Calculated properties

| Crystal | Space group | System | Theory | Density of states within about 0.4 eV of the Fermi level [states/eV per atom] |
|---|---|---|---|---|
| IrGe4 | P3121, no. 152 | Lu incorporated on the Ir sublattice, on 1 of 6 sublattice sites | r²SCAN+SOC | 0.279 |
| Mo12PtGe3 | Pmmm, no. 47 | - | OFR2 | 0.533 |